Calculated properties

formula & space group & case & functional & result \\
\hline
ordered SnS0.5Se0.5 & - & two-dimensional structure, cell parameters taken from Ge2SSe & DFT (PBE) & me* 1.55 m_e \\
SnBi2S6 & R3 & - & PBE+D3(BJ) & cell length a 6.433 Å; c-axis lattice parameter 19.03 Å; ρ 5.325 g/cc; mean nearest-neighbour distance 2.617 Å; minimum distance from S to its nearest neighbors 2.534 Å; distance from S to its farthest first-shell neighbor 2.823 Å \\